Simulation summary

When Sc_{Zr} in t-ZrO2 is calculated with DD-RSH-CAM, the Sc–O nearest-neighbour bond length for charge +1 is 2.01 Å, the off-center displacement of Sc (charge state +1) is 0.29 Å, the Sc–O nearest-neighbour bond length for charge -1 is 2.08 Å and the off-center displacement of Sc (charge state -1) is 0.00 Å.